DFT results

crystal, case, method, remark, initial-state In 1s binding energy relative to the average for indium in the defect-free film [eV], "In 1s binding energy shift in the initial-state approximation, relative to the same atom without the defect [eV]"
a-InGaZnO4 (cooling rate 270 K/ps), "In atom (with a share of the trapped electrons; neighbours O at 2.10, 2.19 and 2.23 Å; nearest metal Zn at 2.65 Å; 2.6 Å from the defect) at interstitial H (charge -1; as a hydroxyl; nearest metals Ga at 2.4 Å, In at 2.6 Å, In at 2.6 Å, Zn at 3.0 Å and Ga at 3.2 Å)", r2SCAN, "not checked against measurements; a learned potential made the glass; it may ionize in a larger cell; metals trap two of the electrons, and in HSE06 such forms are almost never as stable as charge +1; includes a lasting rearrangement of the glass; without the cell's charged background, about 0.2 eV higher per unit of positive charge; with the core hole its sign may differ", 0.14, 0.24